Calculated properties

crystal  symmetry  system  theory  remark  result
orthorhombic IrCoCu2Al4  No. 35  -  PW91  -  electronic density of states near the Fermi level (within about 0.4 eV) 0.104 states/eV per atom
tetragonal YTi2Ga4  No. 139  Al_Ga, 1 in 16  r²SCAN  -  electronic density of states near the Fermi level (within about 0.4 eV) 0.731 states/eV per atom
potarite (PdHg)  -  neutral Pd_Hg, 32-atom cell  GGA-PBE  -  electronic density of states near the Fermi level (within about 0.4 eV) 0.308 states/eV per atom
CoGa3  P42/mnm  -  LDA  -  electronic density of states near the Fermi level (within about 0.4 eV) 0.364 states/eV per atom
rhombohedral ZrNbC2  No. 166  neutral V_Zr, 28-atom cell  GGA-PBEsol  -  electronic density of states near the Fermi level (within about 0.4 eV) 0.264 states/eV per atom
rhombohedral Ta2Nb2C3  No. 160  -  GGA-PBE  -  electronic density of states near the Fermi level (within about 0.4 eV) 0.356 states/eV per atom
orthorhombic CaSb2  No. 63  neutral O_i, 30-atom cell  GGA-PBEsol  -  electronic density of states near the Fermi level (within about 0.4 eV) 0.291 states/eV per atom
orthorhombic BaCuO2  No. 63  N_O (6-fold site), 6.25% N  GGA-PBEsol  -  electronic density of states near the Fermi level (within about 0.4 eV) 0.293 states/eV per atom
hexagonal Ta4C3Si  No. 194  As_Si, 25% As  GGA-PBEsol  -  electronic density of states near the Fermi level (within about 0.4 eV) 0.358 states/eV per atom
tetragonal Tc2Al  No. 139  neutral V_Al, 27-atom cell  GGA-PBEsol  -  electronic density of states near the Fermi level (within about 0.4 eV) 0.526 states/eV per atom
tetragonal TaNb2C3  No. 139  -  GGA-PBE  -  electronic density of states near the Fermi level (within about 0.4 eV) 0.332 states/eV per atom
tetragonal NbNiAl2  No. 119  -  GGA-PBE  -  electronic density of states near the Fermi level (within about 0.4 eV) 0.804 states/eV per atom
rhombohedral TaNbCN  No. 160  neutral N_i, 28-atom cell  GGA-PBEsol  -  electronic density of states near the Fermi level (within about 0.4 eV) 0.334 states/eV per atom
Si4C3Ge  Pmm2  neutral Ge vacancy, 32-atom cell  GGA-PBEsol  -  electronic density of states near the Fermi level (within about 0.4 eV) 0.091 states/eV per atom
1T-PtSe2  -  neutral V_Pt, under +1.5% of biaxial strain in the (0001) plane, 27-atom cell  PBE+D3(BJ)  doubtful: the average over energy may be far from the value at the Fermi level itself, and can even change the other way  electronic density of states near the Fermi level (within about 0.4 eV) 0.298 states/eV per atom
trigonal TiSTe  No. 156  neutral Te_S, 27-atom cell  PBE+D3(BJ)  -  electronic density of states near the Fermi level (within about 0.4 eV) 0.448 states/eV per atom
CrMoAs2I2  -  free-standing 2D crystal  LDA  doubtful: the cells may differ in a second way, such as a distortion that only some of them made, so their differences needn't come from the stated change  electronic density of states near the Fermi level (within about 0.4 eV) 0.537 states/eV per atom; spin polarisation of the electronic states near the Fermi level 10.74 %; largest local spin magnetic moment μ_spin 2.490 Bohr magnetons
tetragonal SrCu2As2  No. 139  Li_Cu, 1 in 10  GGA-PBEsol  -  electronic density of states near the Fermi level (within about 0.4 eV) 0.346 states/eV per atom
monoclinic W2MoSi6  No. 12  Bi_Si (next to 2 Mo, 5 Si and 3 W), 1 in 30  r²SCAN  -  electronic density of states near the Fermi level (within about 0.4 eV) 0.116 states/eV per atom
TaNbAl6  P4/mmm  Zn substituting for Al (next to 8 Al and 4 Ta), 16.7% Zn  GGA-PBEsol  -  electronic density of states near the Fermi level (within about 0.4 eV) 0.303 states/eV per atom
tetragonal HfNi2Si2  No. 139  -  LDA  -  electronic density of states near the Fermi level (within about 0.4 eV) 0.528 states/eV per atom
trigonal WNb2  No. 164  Mn_W, under +1% of biaxial strain in the (0001) plane ({111} on the underlying cubic axes), 1 in 9  GGA-PBE  -  electronic density of states near the Fermi level (within about 0.4 eV) 0.873 states/eV per atom
orthorhombic ZrAg5Sn2  No. 25  Cd_Sn (site 1 of 2), 1 in 8  r²SCAN  -  electronic density of states near the Fermi level (within about 0.4 eV) 0.403 states/eV per atom
orthorhombic Y3Sc3FeSb2  No. 38  -  AM05  -  electronic density of states near the Fermi level (within about 0.4 eV) 1.016 states/eV per atom